Relaxed structures from a DFT study of the aqueous cleavage of the Zn-O bond of Zn(OH)(H2O)2-OZn(OH)(H2O)2 (a cluster model of an oxide of In, Ga, Zn or Sn, such as IGZO or ITO) by H3PO4; 3 further explicit waters

They can include metastable forms and fragments. Learned potentials proposed many of the starting structures.

An intermediate (19 H, 14 O, 1 P and 2 Zn atoms, singlet), relaxed in B3LYP-D4 in a continuum of water:
36
pbc="F F F"
O -2.092 -1.794 -0.821
Zn -1.211 -1.39 0.95
O -2.597 -2.572 2.025
O 0.611 -2.298 0.471
O -1.307 0.592 0.727
Zn -0.27 1.223 -0.853
O -1.882 0.468 -2.051
O 1.073 -0.002 -1.869
O -0.462 3.079 -1.738
O 3.577 1.666 1.461
P 2.16 0.916 1.185
O 2.446 -0.375 0.414
O 1.334 1.88 0.309
O 1.586 0.703 2.568
O -0.027 -2.471 -2.222
O -0.339 -1.06 2.921
O 1.304 4.462 -0.274
H -2.928 -2.276 -0.771
H -2.964 -3.323 1.53
H 1.442 3.552 0.104
H 0.576 -2.57 -0.471
H 1.337 -1.607 0.511
H -1.629 0.293 -2.97
H 0.691 -0.876 -2.134
H 1.727 -0.21 -1.149
H 0.087 3.757 -1.257
H -1.368 3.424 -1.782
H 4.065 1.869 0.645
H -2.072 -0.443 -1.634
H -2.283 -2.939 2.868
H -0.127 -3.092 -2.957
H -0.937 -2.33 -1.804
H 0.423 -0.412 2.812
H 0.053 -1.864 3.294
H -0.942 1.029 1.51
H 0.945 4.993 0.453

The products' complex (19 H, 14 O, 1 P and 2 Zn atoms, singlet), relaxed in B3LYP-D4 in a continuum of water:
36
pbc="F F F"
O 0.048 -2.443 -0.336
Zn -1.145 -1.847 -1.753
O 0.345 1.688 -1.879
O -3.029 -1.71 -1.01
O -0.753 -0.377 -2.933
Zn 0.972 1.154 0.059
O 0.623 3.161 0.824
O 1.887 -0.649 -0.632
O 2.951 2.031 -0.399
O -1.541 0.642 2.961
P -1.478 -0.192 1.695
O -2.81 -0.862 1.36
O -0.924 0.557 0.47
O -0.387 -1.362 2.004
O 0.327 2.409 3.383
O -1.481 -3.514 -3.001
O 1.766 0.524 1.997
H 0.277 -3.381 -0.402
H 1.077 1.962 -2.45
H -0.08 0.867 -2.333
H -3.59 -1.096 -1.509
H -2.985 -1.348 -0.04
H 0.467 3.073 1.8
H 1.239 -1.422 -0.528
H 2.068 -0.594 -1.582
H -0.217 -0.671 -3.684
H 3.691 1.477 -0.101
H 3.066 2.877 0.062
H -0.201 3.523 0.463
H -0.713 -3.799 -3.525
H -0.443 1.761 3.3
H 0.251 2.848 4.242
H -0.2 -1.881 1.153
H -1.782 -4.311 -2.533
H 1.469 1.18 2.667
H 1.234 -0.277 2.19

The products' complex (19 H, 14 O, 1 P and 2 Zn atoms, singlet), relaxed in B3LYP-D4 in a continuum of water:
36
pbc="F F F"
O 0.188 -2.396 -0.542
Zn -1.461 -1.415 -1.268
O -2.712 -2.356 -2.616
O -2.57 -2.159 0.355
O -0.266 -0.721 -2.847
Zn 1.398 1.036 0.111
O 2.694 -0.49 0.633
O 1.151 1.178 -1.791
O 2.214 2.672 1.013
O 0.311 0.133 3.643
P -0.202 -0.469 2.336
O -1.643 -0.98 2.445
O -0.171 0.643 1.205
O 0.741 -1.618 1.853
O 1.893 2.219 3.562
O -2.009 0.447 -0.641
O -1.141 2.428 -2.285
H 0.402 -2.131 0.424
H -2.295 -2.687 -3.429
H -3.241 -3.093 -2.267
H -2.217 -1.717 1.213
H -2.455 -3.113 0.485
H 2.057 -1.038 1.212
H 0.342 0.011 -2.483
H 1.961 1.419 -2.262
H -0.782 -0.305 -3.555
H 2.13 2.558 2.017
H -0.21 2.099 -2.133
H 3.42 -0.201 1.209
H -1.79 1.176 -1.278
H 1.267 1.425 3.599
H 1.429 2.937 4.019
H 0.991 -2.21 -1.052
H -1.391 0.602 0.14
H 3.154 2.824 0.827
H -1.186 3.294 -1.852

The reactants' complex (19 H, 14 O, 1 P and 2 Zn atoms, singlet), relaxed in B3LYP-D4 in a continuum of water:
36
pbc="F F F"
O 1.946 -2.651 -0.252
Zn 0.111 -2.098 -0.17
O -0.601 -2.18 1.77
O -1.593 -2.922 -0.943
O 0.113 -0.272 -0.885
Zn 1.212 1.135 0.114
O 2.453 2.616 1.125
O 0.308 0.86 2.031
O -0.368 2.592 -0.157
O -4.38 0.815 0.952
P -3.016 0.035 0.512
O -3.42 -1.327 -0.041
O -2.152 -0.1 1.776
O -2.4 0.956 -0.532
O 1.243 -0.106 -3.271
O 2.783 -0.276 0.475
O 2.201 1.847 -1.675
H 3.074 -0.296 1.399
H -1.074 -3.004 1.963
H -1.282 -1.433 1.855
H -1.625 -2.922 -1.913
H -2.352 -2.311 -0.63
H 1.971 3.087 1.825
H 0.739 0.147 2.526
H -0.645 0.565 1.929
H -4.883 0.341 1.634
H -1.209 2.055 -0.278
H -0.267 3.107 -0.972
H 2.79 3.312 0.538
H 2.536 -1.233 0.239
H 0.595 0.179 -3.934
H 0.717 -0.262 -2.432
H -0.798 0.086 -0.929
H 2.145 -3.372 0.362
H 3.168 1.814 -1.606
H 1.961 1.216 -2.404

The reactants' complex (19 H, 14 O, 1 P and 2 Zn atoms, singlet), relaxed in B3LYP-D4 in a continuum of water:
36
pbc="F F F"
O 0.985 -0.924 -2.842
Zn -1.204 -1.469 0.392
O -1.292 3.464 -1.47
O 0.661 -1.965 -0.315
O -1.324 0.496 0.583
Zn -0.41 1.637 -0.78
O 1.614 1.212 -1.143
O -1.028 0.684 -2.44
O 0.31 2.937 0.772
O 3.759 0.313 2.87
P 2.225 0.152 2.319
O 2.332 -0.293 0.853
O 1.654 1.548 2.489
O 1.555 -0.912 3.18
O -2.714 -2.919 0.748
O -0.608 -2.004 2.335
O -2.138 -1.399 -1.501
H 1.108 -1.318 -3.718
H -1.593 4.062 -0.766
H -1.765 -0.563 -1.97
H 0.772 -1.719 -1.266
H 1.324 -1.386 0.174
H 1.955 0.704 -0.339
H 0.172 -0.333 -2.889
H -1.484 1.231 -3.094
H 0.902 3.623 0.43
H 0.864 2.397 1.427
H 4.255 -0.521 2.838
H 1.664 0.559 -1.87
H -2.053 3.354 -2.063
H -2.93 -3.126 1.672
H -3.561 -2.746 0.307
H 0.245 -1.555 2.668
H -1.283 -1.829 3.008
H -1.048 0.759 1.473
H -1.918 -2.152 -2.071
